crystal & symmetry & system & method & remark & result \\
\hline
tetragonal SnO & - & Al interstitial defect (Al_i), dopant-favourable growth limit, μ_Al − μ_Al(elemental) = -4.02 eV & r²SCAN+rVV10 with HSE06 band edges & an unsure finite-size correction; a lower state may be missing; not checked against measurements & formation energy at the VBM for charge state +1 4.24 eV; E_form (EF at midgap) 4.37 eV \\
monoclinic ZrO2 & P21/c & K on Zr's site, in the growth that favours it most, with chemical potentials relative to the elements of -2.17 eV for K and -9.04 eV for Zr & r²SCAN with HSE06 band edges + a polaron self-interaction correction & not checked against measurements & formation energy at the VBM for charge state -2 8.50 eV \\
ZnInGaO4 & R3m, no. 160 & Pt interstitial defect (Pt_i), dopant-favourable growth limit, μ_Pt − μ_Pt(elemental) = 0 eV & r²SCAN with HSE06 band edges & a lower state may be missing; not checked against measurements & formation energy at the VBM for charge state +2 -0.09 eV; E_form (EF at midgap) 2.94 eV \\
orthorhombic Sb2Se3 & - & In substitutional on Sb (InSb), 4c Wyckoff site, 5 Se neighbors at an average of 2.84 Å, chemical potentials referenced to the elemental phases (Δμi = 0) & HSE06 hybrid DFT & a lower state may be missing; not checked against measurements & formation energy at the VBM for charge state -2 1.98 eV \\
zinc-blende InAs & F-43m & S on As's site, in the growth that favours it most, with chemical potentials relative to the elements of -1.41 eV for S and -0.72 eV for As & r²SCAN+rVV10 with HSE06 band edges + a hydrogenic model with r²SCAN's band mass & not checked against measurements & formation energy at the VBM for charge state 0 0.02 eV \\
rutile (TiO2) & - & As substitutional on O (AsO), dopant-favourable growth limit, (Δμ_As, Δμ_O) = (0, -3.71) eV with respect to the elements & r²SCAN with HSE06 band edges & an unsure finite-size correction; not checked against measurements & formation energy at the VBM for charge state +5 -10.87 eV \\
3R-MoS2 & - & Mg substitutional on Mo (MgMo), dopant-favourable growth limit, (Δμ_Mg, Δμ_Mo) = (-3.38, -2.94) eV with respect to the elements & r²SCAN+rVV10 with HSE06 band edges & an unsure finite-size correction; not checked against measurements & formation energy at the VBM for charge state -3 6.57 eV; formation energy at the VBM for charge state -4 8.40 eV \\
ordered Ga0.125Al0.875N & Cm, no. 8 & Ti substitutional on Al (TiAl), ordered alloy, 4-fold N-coordinated 4b site, mean host bond length 1.89 Å, optimal growth conditions for incorporation on this site, μ(Ti) = -2.6 eV and μ(Al) = -1.96 eV with respect to the elements & r²SCAN with HSE06 band edges & not checked against measurements & formation energy at the VBM for charge state +1 -1.66 eV; formation energy at the VBM for charge state 0 2.17 eV; formation energy at the VBM for charge state -1 7.14 eV; formation energy at the VBM for charge state -2 13.21 eV; E_form (EF at midgap) 0.95 eV \\
AlSb & - & F substitutional on Sb (FSb), dopant-favourable growth limit, (Δμ_F, Δμ_Sb) = (-5.22, -0.48) eV with respect to the elements & r²SCAN+rVV10 with HSE06 band edges & not checked against measurements & formation energy at the VBM for charge state +2 2.48 eV; formation energy at the VBM for charge state +1 2.94 eV; formation energy at the VBM for charge state 0 3.18 eV; formation energy at the VBM for charge state -1 4.40 eV; formation energy at the VBM for charge state -2 5.46 eV; E_form (EF at midgap) 3.18 eV \\
zircon-type HfSiO4 & - & Sn substitutional on Hf (SnHf), dopant-favourable growth limit, (Δμ_Sn, Δμ_Hf) = (-3.41, -9.45) eV with respect to the elements & r²SCAN with HSE06 band edges & not checked against measurements & formation energy at the VBM for charge state 0 0.82 eV; formation energy at the VBM for charge state -1 5.95 eV; formation energy at the VBM for charge state -2 11.00 eV; E_form (EF at midgap) 0.82 eV \\
paratellurite (TeO2) & - & B substitutional on Te (BTe), dopant-favourable growth limit, (Δμ_B, Δμ_Te) = (-4.7, -0.97) eV with respect to the elements & r²SCAN with HSE06 band edges & not checked against measurements & formation energy at the VBM for charge state +1 1.57 eV; formation energy at the VBM for charge state 0 3.13 eV; formation energy at the VBM for charge state -1 3.26 eV; formation energy at the VBM for charge state -2 7.26 eV; E_form (EF at midgap) 1.17 eV \\
alpha-Al2O3 & R-3c & interstitial Pd, in the growth that favours it most, with chemical potentials relative to the elements of 0 eV for Pd & r²SCAN with HSE06 band edges & a lower state may be missing; an unsure finite-size correction; not checked against measurements & formation energy at the VBM for charge state +2 1.75 eV \\
tetragonal MgF2 & - & Fe substitutional on Mg (FeMg), dopant-favourable growth limit, (Δμ_Fe, Δμ_Mg) = (0, -4.35) eV with respect to the elements & r²SCAN with HSE06 band edges & an unsure finite-size correction; not checked against measurements & formation energy at the VBM for charge state +2 -4.33 eV \\
rhombohedral Sb2Te3 & R-3m, no. 166 & H substitutional on Te (HTe), Wyckoff 6c, CN = 3 (Sb), d_avg = 3.00 Å, growth conditions minimizing the formation energy, with μ_H − μ_H(element) = -0.71 eV and μ_Te − μ_Te(element) = -0.22 eV & r²SCAN+rVV10 with HSE06 band edges & an unsure finite-size correction; not checked against measurements & formation energy at the VBM for charge state -1 2.38 eV \\
ZnTe & F-43m & interstitial Co, in the growth that favours it most, with chemical potentials relative to the elements of 0 eV for Co & r²SCAN+rVV10 with HSE06 band edges & a lower state may be missing; not checked against measurements & formation energy at the VBM for charge state +2 1.11 eV; formation energy at the VBM for charge state +1 0.85 eV; formation energy at the VBM for charge state 0 2.64 eV; formation energy at the VBM for charge state -1 4.82 eV; formation energy at the VBM for charge state -2 7.05 eV; E_form (EF at midgap) 2.02 eV \\
β-Si3N4 & P63/m & Hf on Si's site, in the growth that favours it most, with chemical potentials relative to the elements of -2.99 eV for Hf and -1.6 eV for Si & r²SCAN with HSE06 band edges & an unsure finite-size correction; not checked against measurements & formation energy at the VBM for charge state -3 17.99 eV; formation energy at the VBM for charge state -4 22.97 eV \\
4H-SiC & - & Mg substitutional on Si (MgSi), site 2a, first shell 4 × C at 1.88 Å on average, in the dopant's best-case growth limit, with Mg at -0.01 eV and Si at -0.59 eV versus their elemental reference phases & r²SCAN with HSE06 band edges & a lower state may be missing; not checked against measurements & formation energy at the VBM for charge state -2 6.22 eV; E_form (EF at midgap) 3.08 eV \\
ordered Sc0.125Al0.875N & Cm, no. 8 & Mo interstitial defect (Mo_i), ordered structure, atoms exchanged with the bulk elements & HSE06 hybrid DFT & a lower state may be missing; an unsure finite-size correction; a hybrid suits this metal reservoir poorly; not checked against measurements & formation energy at the VBM for charge state +5 -2.26 eV \\
cubic BN & - & Ta interstitial defect (Ta_i), Δμi = 0 for all elements, relative to the elemental phases & HSE06 hybrid DFT & a lower state may be missing; a hybrid suits this metal reservoir poorly; not checked against measurements & formation energy at the VBM for charge state +3 12.76 eV \\
α-BeO & - & B interstitial defect (B_i), dopant-favourable growth limit, μ_B − μ_B(elemental) = 0 eV & r²SCAN with HSE06 band edges & a lower state may be missing; the guest may have taken a host atom's site; an unsure finite-size correction; not checked against measurements & formation energy at the VBM for charge state +3 -5.84 eV \\
ferroelectric LiNbO3 & R3c & interstitial Cl, in the growth that favours it most, with chemical potentials relative to the elements of -1.2 eV for Cl & r²SCAN with HSE06 band edges & a lower state may be missing; the guest may have taken a host atom's site; not checked against measurements & formation energy at the VBM for charge state +3 -1.57 eV; formation energy at the VBM for charge state +1 2.37 eV; E_form (EF at midgap) 4.88 eV \\
zinc-blende Ge0.5Si0.5 & - & N substitutional on Ge (NGe), dopant-favourable growth limit, (Δμ_N, Δμ_Ge) = (-2.23, 0) eV with respect to the elements & r²SCAN with HSE06 band edges & not converged with the cell's size; not checked against measurements & formation energy at the VBM for charge state -2 5.95 eV \\
Si & - & Al interstitial defect (Al_i), dopant-favourable growth limit, μ_Al − μ_Al(elemental) = 0 eV & r²SCAN with HSE06 band edges + a hydrogenic model with r²SCAN's band mass & a lower state may be missing; not checked against measurements & formation energy at the VBM for charge state 0 3.33 eV \\
normal spinel MgAl2O4 & - & As substitutional on O (AsO), dopant-favourable growth limit, (Δμ_As, Δμ_O) = (-0.06, -4.78) eV with respect to the elements & r²SCAN with HSE06 band edges & not checked against measurements & formation energy at the VBM for charge state +2 -0.75 eV; formation energy at the VBM for charge state +1 1.99 eV; formation energy at the VBM for charge state 0 5.71 eV; formation energy at the VBM for charge state -1 10.10 eV; E_form (EF at midgap) 5.58 eV \\
alpha-Ga2O3 & - & Cu interstitial defect (Cu_i), dopant-favourable growth limit, μ_Cu − μ_Cu(elemental) = 0 eV & r²SCAN with HSE06 band edges + a hydrogenic model with r²SCAN's band mass & a lower state may be missing; not checked against measurements & formation energy at the VBM for charge state 0 5.09 eV \\
ferroelectric LiTaO3 & - & Sb substitutional on Li (SbLi), dopant-favourable growth limit, (Δμ_Sb, Δμ_Li) = (0, -2.64) eV with respect to the elements & r²SCAN with HSE06 band edges & an unsure finite-size correction; not checked against measurements & formation energy at the VBM for charge state +4 -11.31 eV; E_form (EF at midgap) -0.44 eV \\